Simulation summary

r2SCAN+rVV10//rev-vdW-DF2 run on AlI₃ on the Al/Sc-terminated (111) surface of Al₃Sc at an initial Cl coverage of 8.6 atoms nm⁻², 1.16 nm² cell (remark: the same calculation in rev-vdW-DF2 missed its lab check on clean surfaces; it binds differently on the clean surface) finished: change in adsorbate binding energy from the clean surface (positive = weakened, negative = strengthened) = 1.70 eV
r2SCAN+rVV10//rev-vdW-DF2 run on Rh(hfac)(CO)2 adsorbed on Rh(211) precovered with 11.2 B per nm², 1.78 nm² cell, hfac: hexafluoroacetylacetonate (remark: the same calculation in rev-vdW-DF2 missed its lab check on clean surfaces; the slab's lower magnetic state isn't used; it binds differently on the clean surface) finished: change in adsorbate binding energy from the clean surface (positive = weakened, negative = strengthened) = 0.70 eV
optB88-vdW//rev-vdW-DF2 run on atomic N on C₆H₆-precovered Mo(110) (1.7 C₆H₆/nm²), 1.75 nm² cell (remark: the same calculation in rev-vdW-DF2 missed its lab check on clean surfaces; the clean surface's cell may differ in width) finished: change in adsorbate binding energy from the clean surface (positive = weakened, negative = strengthened) = -0.08 eV
optB88-vdW//rev-vdW-DF2 run on SiH3SiHSiH3 adsorbed on Co/Si-terminated CoSi(100) precovered with 1.9 (EtCp) per nm², 1.56 nm² cell (remark: the same calculation in rev-vdW-DF2 missed its lab check on clean surfaces; the clean surface's cell may differ in width) finished: change in adsorbate binding energy from the clean surface (positive = weakened, negative = strengthened) = 0.52 eV
RPBE//rev-vdW-DF2 run on Ni(iPr-amd)2 adsorbed on Al/Ni-terminated NiAl(110) precovered with 12.2 Al per nm², 1.64 nm² cell, iPr-amd: N,N'-diisopropylacetamidinate (remark: the same calculation in rev-vdW-DF2 missed its lab check on clean surfaces; the surface itself rearranges; it binds differently on the clean surface) finished: change in adsorbate binding energy from the clean surface (positive = weakened, negative = strengthened) = -1.64 eV
r2SCAN+rVV10//rev-vdW-DF2 run on Ni(dmap)2 adsorbed on Ni/Si-terminated NiSi(111) precovered with 2.6 H per nm², 1.54 nm² cell, dmap: 1-dimethylamino-2-propoxide (remark: the same calculation in rev-vdW-DF2 missed its lab check on clean surfaces; an adsorbed state may be short-lived) finished: change in adsorbate binding energy from the clean surface (positive = weakened, negative = strengthened) = 0.79 eV
r2SCAN+rVV10//rev-vdW-DF2 run on SiHI2 adsorbed on Ni-terminated δ-Ni2Si(100) (axes b < a < c) precovered with 5.7 Cl per nm², 1.05 nm² cell (remark: the same calculation in rev-vdW-DF2 missed its lab check on clean surfaces; an adsorbed state may be short-lived) finished: change in adsorbate binding energy from the clean surface (positive = weakened, negative = strengthened) = 0.91 eV
rev-vdW-DF2 run on C₂H₅ on iridium(111) with a Me-amd precoverage of 2.5 per nm², 1.61 nm² cell, Me-amd: N,N'-dimethylacetamidinate (remark: this method missed its lab check on clean surfaces; the clean surface's cell may differ in width) finished: change in adsorbate binding energy from the clean surface (positive = weakened, negative = strengthened) = 0.04 eV
r2SCAN+rVV10//rev-vdW-DF2 run on SiH₂I₂ adsorbed on the Si-terminated TaSi₂(101̄2) surface pre-covered by 7.9 Br nm⁻², 1.53 nm² cell (remark: the same calculation in rev-vdW-DF2 missed its lab check on clean surfaces; the surface itself rearranges; an adsorbed state may be short-lived; it may split as it lands; the layer has a lower arrangement that the search missed; may include a further rebuilding of the surface; it binds differently on the clean surface) finished: change in adsorbate binding energy from the clean surface (positive = weakened, negative = strengthened) = 0.69 eV
optB88-vdW//rev-vdW-DF2 run on Co(CO)₃(NO) adsorbed on the CH₃-precovered Si-terminated CoSi₂(111) surface (5.4 CH₃/nm²), 1.12 nm² cell (remark: the same calculation in rev-vdW-DF2 missed its lab check on clean surfaces; the surface itself rearranges; it binds differently on the clean surface) finished: change in adsorbate binding energy from the clean surface (positive = weakened, negative = strengthened) = -0.62 eV
rev-vdW-DF2 run on C₂H₅ adsorbed on the (0001) surface of ruthenium precovered with 1.3 dmbd per nm², 1.59 nm² cell, dmbd: 2,3-dimethylbutadiene (remark: this method missed its lab check on clean surfaces; the clean surface's cell may differ in width) finished: change in adsorbate binding energy from the clean surface (positive = weakened, negative = strengthened) = 0.17 eV
rev-vdW-DF2 run on MoCl₄* on CH₃-precovered Si-terminated t-MoSi₂(112) (6.5 CH₃ per nm²), 1.24 nm² cell (remark: this method missed its lab check on clean surfaces; the surface itself rearranges; the layer rearranges into a higher form than its reference, and a lower one may exist; it may split as it lands; the layer has a lower arrangement that the search missed; may include a further rebuilding of the surface) finished: change in adsorbate binding energy from the clean surface (positive = weakened, negative = strengthened) = 1.88 eV